First-principles data

C dangling-bond center (C occupying an outermost-layer Si site, three back bonds to C) near the interface in model 4 of SiO2 on the (0001) and (000-1) faces of 4H-SiC, 4H-SiC(0001) Si-face/SiO2, interface no. 1, 1.1 Å on the semiconductor side by HSE06 (remark: one site in one model) → M_tot (spin) for charge state +1 0.00 μ_B, nearest-neighbour distance of the C atom (C–C), q = +1 1.52 angstrom, IAO-based partial atomic charge on C at total charge +1 0.25 e